Q: What does r2SCAN on HSE06 geometries give for a Ga vacancy defect complexed with a Mn atom occupying a Ga lattice site in wurtzite GaN (Q = +2, S = 5/2, point group ~Cs) (remark: a state with opposed spins is lower; the ground state is unsure)?
A: The sum of Ga atomic spin populations is 0.07 electrons, the sum of Mn atomic spin populations is 1.96 electrons and the sum of N atomic spin populations is 2.97 electrons.

Task: estimate the DD-PBE0 on HSE06 geometries result for a S atom occupying an O lattice site complexed with a S atom occupying an O lattice site in β-Ga₂O₃ (C2/m) (defect charge +1, S = 1/2, O positions (3 × Ga, d_avg = 1.91 Å) and (3 × Ga, d_avg = 1.91 Å), approx. point symmetry -1 (Ci)) (remark: this charge is never the stable one).
Answer: sum of Ga atomic spin populations 0.10 electrons, sum of O atomic spin populations 0.15 electrons and sum of S atomic spin populations 0.74 electrons